indium gallium aluminum antimonide (In3GaAl3Sb7) (R3m, no. 160) was studied in GGA-PBEsol, where its density equals 5.079 g/cm³, its mean distance to the nearest neighbour equals 2.711 Å, its lattice constant a equals 4.466 Å, its lattice constant c equals 76.52 Å and its mean distance from the Sb site to its 4 nearest neighbours equals 2.736 Å.
Al4P2BiSb (Pmm2, no. 25) was studied in GGA-PBEsol, where its density equals 4.150 g/cm³, its mean distance to the nearest neighbour equals 2.484 Å, its lattice constant a equals 4.128 Å, its lattice constant b equals 8.258 Å, its lattice constant c equals 5.876 Å and its mean distance from the Bi site to its 4 nearest neighbours equals 2.672 Å.
Within GGA-PBE, Ag2Au3Cl4Br (R3m, no. 160) is found to have a density of 6.084 g/cm³, a mean distance to the nearest neighbour of 2.572 Å, a lattice constant a of 4.270 Å, a lattice constant c of 53.32 Å and a mean distance from the Au site to its 4 nearest neighbours of 2.711 Å.
When SiC (6H, P63mc) is measured, the density is 3.217 g/cm³ (X-ray). SiC (P3m1, no. 156) was studied in GGA-PBE, where its density equals 3.076 g/cm³, its mean distance to the nearest neighbour equals 1.812 Å, its lattice constant a equals 2.743 Å, its lattice constant c equals 9.967 Å and its mean distance from the C site to its 4 nearest neighbours equals 1.701 Å.